First-principles data

| formula | symmetry | theory | result |
|---|---|---|---|
| Ce1 K3 Se6 U2 | C2/m | r2SCAN+rVV10 | sizes of spin moments (with spin-orbit coupling, Ce) 1.09 μB; sizes of spin moments (with spin-orbit coupling, U) 2.52 μB; net spin moment (with spin-orbit coupling) 6.77 μB per formula unit |
| triple perovskite Ba<sub>3</sub>CoTa<sub>2</sub>O<sub>9</sub> | - | r2SCAN+U | sizes of spin moments (with spin-orbit coupling, Co) 2.65 μB |
| Ba1 Ir1 Ni2 | R-3m | r²SCAN | sizes of spin moments (with spin-orbit coupling, Ni) 0.33 μB; sizes of spin moments (with spin-orbit coupling, Ir) 0.33 μB; net spin moment (with spin-orbit coupling) 0.86 μB per formula unit |
| Ag1 Cl8 K2 Np1 | P2/m | r2SCAN+U | sizes of spin moments (with spin-orbit coupling, Ag) 0.38 μB; sizes of spin moments (with spin-orbit coupling, Np) 2.70 μB; net spin moment (with spin-orbit coupling) 1.88 μB per formula unit |
| Li6Np2O7 | P-1 | r2SCAN+U | sizes of spin moments (with spin-orbit coupling, Np) 2.41 μB |
| ordered Sr<sub>2</sub>CuW<sub>0.2</sub>Mo<sub>0.8</sub>O<sub>6</sub> | C2/m | r2SCAN+U | sizes of spin moments (with spin-orbit coupling, Cu) 0.72 μB |
| Cs2 Pa2 S5 | Cmce | r2SCAN+rVV10 | sizes of spin moments (with spin-orbit coupling, Pa) 0.71 μB; net spin moment (with spin-orbit coupling) 1.84 μB per formula unit |
| Hf5VRh4 | P4/mmm | r²SCAN | sizes of spin moments (with spin-orbit coupling, V) 1.81 μB |